a-InGaZnO4 (low density, 5.53 g/cc), O atom (bonded to 1 In, 1 Ga and 2 Zn; 3.17 Å from the defect) at an O vacancy (charge +2; the missing O was bonded to 2 In, 1 Ga and 1 Zn; nearest metals Zn at 2.2 Å, In at 2.5 Å, In at 2.6 Å, Ga at 3.0 Å and Ga at 3.3 Å)
functional: r2SCAN meta-GGA
remark: such values missed their lab check; a learned potential made the glass; includes a lasting rearrangement of the glass; the sign means little, as η is near 1
¹⁷O quadrupole coupling constant (C_Q): 0.95 MHz
quadrupole asymmetry parameter η: 0.91

In2O3 with an amorphous structure, O atom (bonded to 4 In; 3.92 Å from the defect) at interstitial H (charge +1; as a hydroxyl; nearest metals In at 2.5 Å, In at 2.6 Å, In at 2.9 Å, In at 3.1 Å and In at 3.3 Å)
functional: HSE06 on r²SCAN geometries
remark: such values missed their lab check; a learned potential made the glass; the structure isn't a minimum in HSE06
¹⁷O quadrupole coupling constant (C_Q): 2.32 MHz

a-In-Ga-O (cation ratio In:Ga = 1:2), O atom (bonded to 2 In and 1 Ga; 3.75 Å from the defect) at an O vacancy holding two H (charge +2; as one H on metal and a hydroxyl; the missing O was bonded to 1 In and 2 Ga; nearest metals Ga at 1.8 Å, In at 2.1 Å, Ga at 2.2 Å, In at 3.3 Å and Ga at 3.6 Å)
functional: r2SCAN meta-GGA
remark: such values missed their lab check; a learned potential made the glass; the structure isn't a minimum in HSE06
¹⁷O quadrupole coupling constant (C_Q): 5.01 MHz
quadrupole asymmetry parameter η: 0.72

amorphous InGaZnO_x (In/Ga/Zn molar ratio 2/1/1), O atom (bonded to 1 In, 1 Ga and 2 Zn; 2.84 Å from the defect) at interstitial H (charge -1; as H on metal; nearest metals Zn at 1.6 Å, In at 2.1 Å, Ga at 2.7 Å, Zn at 2.8 Å and In at 3.2 Å)
functional: HSE06 on r²SCAN geometries
remark: such values missed their lab check; a learned potential made the glass; usually not the lowest form at this charge
¹⁷O quadrupole coupling constant (C_Q): 3.29 MHz

amorphous InGaZnO_x (In/Ga/Zn molar ratio 1/1/2), O atom (neighbours Ga at 1.80 Å (which has 4 O), Ga at 1.86 Å (4 O), Zn at 1.96 Å (4 O); 3.42 Å from the defect) at interstitial H (charge -1; as H on metal; nearest metals Zn at 1.7 Å, Zn at 1.8 Å, Ga at 2.2 Å, Zn at 2.9 Å and Zn at 3.1 Å)
functional: HSE06 on r²SCAN geometries
remark: such values missed their lab check; a learned potential made the glass; usually not the lowest form at this charge; includes a lasting rearrangement of the glass
¹⁷O quadrupole coupling constant (C_Q): 4.52 MHz
quadrupole asymmetry parameter η: 0.88

amorphous InGaZnO_x (In/Ga/Zn molar ratio 3/1/1), O atom (bonded to 2 In, 1 Ga and 1 Zn at 1.98 to 2.27 Å), sample 2, generated by quenching, no defect introduced
functional: r²SCAN with semicore states
remark: such values missed their lab check; a learned potential made the glass
¹⁷O quadrupole coupling constant (C_Q): 1.93 MHz

amorphous InGaZnO_x (In/Ga/Zn molar ratio 4/2/3), O atom (bonded to 2 In and 2 Zn; 2.75 Å from the defect) at an O vacancy holding one H (charge -1; as H on metal; the missing O was bonded to 2 In and 1 Ga; nearest metals Ga at 1.7 Å, In at 2.1 Å, Zn at 2.7 Å, In at 3.4 Å and Zn at 3.5 Å)
functional: r2SCAN meta-GGA
remark: such values missed their lab check; a learned potential made the glass; it may ionize in a larger cell; metals trap two of the electrons, and in HSE06 such forms are almost never as stable as charge +1; includes a lasting rearrangement of the glass; the sign means little, as η is near 1
¹⁷O quadrupole coupling constant (C_Q): -2.23 MHz
quadrupole asymmetry parameter η: 0.96

amorphous InGaZnO_x (In/Ga/Zn molar ratio 3/1/2), O atom (bonded to 3 In and 1 Zn; to 4 In without the defect; 3.77 Å from the defect) at an O vacancy holding one H (charge +1; as H on metal; the missing O was bonded to 2 In and 2 Zn; nearest metals Zn at 1.8 Å, In at 2.1 Å, In at 2.5 Å, Zn at 2.6 Å and In at 3.1 Å)
functional: HSE06 on r²SCAN geometries
remark: such values missed their lab check; a learned potential made the glass
¹⁷O quadrupole coupling constant (C_Q): 4.50 MHz

a-In-Ga-O (cation ratio In:Ga = 1:1), O atom (bonded to 2 In and 1 Ga; 2.77 Å from the defect) at interstitial H (charge -1; as a hydroxyl; nearest metals In at 2.6 Å, In at 2.7 Å, Ga at 2.8 Å, In at 2.8 Å and In at 3.0 Å)
functional: HSE06 on r²SCAN geometries
remark: such values missed their lab check; a learned potential made the glass; the structure isn't a minimum in HSE06; metals trap two of the electrons, and in HSE06 such forms are almost never as stable as charge +1; includes a lasting rearrangement of the glass
¹⁷O quadrupole coupling constant (C_Q): 5.57 MHz

amorphous InGaZnO_x (In/Ga/Zn molar ratio 2/2/1), O atom (bonded to 3 In and 1 Zn; 3.09 Å from the defect) at interstitial H (charge +1; as a hydroxyl; nearest metals Ga at 2.3 Å, Ga at 2.4 Å, Ga at 2.6 Å, Zn at 2.7 Å and In at 2.7 Å)
functional: LAK on r²SCAN geometries
remark: such values missed their lab check; a learned potential made the glass
¹⁷O quadrupole coupling constant (C_Q): 1.34 MHz

amorphous In-Ga-Zn oxide (In:Ga:Zn = 2:1:2), O atom (bonded to 1 In, 1 Ga and 1 Zn; to 2 In, 1 Ga and 1 Zn without the defect; 2.32 Å from the defect) at an O vacancy (charge 0; the missing O was bonded to 1 In and 2 Ga; nearest metals Ga at 1.2 Å, In at 1.9 Å, Ga at 2.1 Å, Ga at 3.3 Å and Zn at 3.4 Å)
functional: LAK on r²SCAN geometries
remark: such values missed their lab check; a learned potential made the glass; it may ionize in a larger cell; the sign means little, as η is near 1
¹⁷O quadrupole coupling constant (C_Q): -4.16 MHz

amorphous InGaZnO_x (In/Ga/Zn molar ratio 5/1/6), O atom (neighbours Zn at 2.00 Å (which has 3 O), In at 2.09 Å (5 O), Zn at 2.17 Å (5 O), Zn at 2.19 Å (4 O); 2.9 Å from the defect) at an O vacancy (charge 0; the missing O was bonded to 2 In and 2 Zn; nearest metals In at 1.6 Å, Zn at 1.8 Å, Zn at 2.1 Å, In at 2.3 Å and Ga at 3.7 Å)
functional: HSE06 on r²SCAN geometries
remark: such values missed their lab check; a learned potential made the glass
¹⁷O quadrupole coupling constant (C_Q): 5.31 MHz
quadrupole asymmetry parameter η: 0.48